DFT results

Q: What does hybrid DFT (HSE06) give for N occupying the oxygen site in a-InGaZnO₄ (O site, original bond lengths 1.96 Å (Zn), 2.03 Å (In), 2.08 Å (In)) (remark: a learned potential made the glass; not checked against measurements, and a related check on crystals missed; a single hole may be bound too weakly; one site in one model)?
A: The transition level below conduction band (+1/0) is 1.43 eV, the transition level below conduction band (0/-1) is 0.15 eV, the transition level above valence band (+1/0) is 0.95 eV and the transition level above valence band (0/-1) is 2.23 eV.

Q: What does DFT (r2SCAN) give for V_O defect in amorphous In₂O₃ (sample mean) (remark: a learned potential made the glass; not checked against measurements; the RPA puts such levels lower in energy; some of its traps are shallow in r2SCAN, and may ionise in a larger cell)?
A: The transition level below conduction band (+2/0, between each charge's most stable site) is -0.70 eV.

Task: estimate the HISS result for N on O's site in amorphous In-Ga oxide (In:Ga = 1:1) (at an O site originally bonded to Ga at 1.82 Å, Ga at 2.01 Å, In at 2.16 Å, In at 2.20 Å) (remark: a learned potential made the glass; not checked against measurements, and a related check on crystals missed; a single hole may be bound too weakly; one site in one model; includes a lasting rearrangement of the glass).
Answer: transition level below conduction band (0/-1) 0.84 eV and transition level above valence band (0/-1) 2.73 eV

Q: What does DD-PBE0 give for substitutional Cl on the O site in amorphous Ga-Zn-O (Ga:Zn = 1:5) (at the oxygen site bound to gallium at 1.80 and 1.82 Å and to zinc at 1.96 Å before defect formation) (remark: a learned potential made the glass; not checked against measurements; one site in one model; the ion has left its site, so it's more like an interstitial near a neutral vacancy; includes a lasting rearrangement of the glass)?
A: The transition level below conduction band (+1/-1) is 0.62 eV.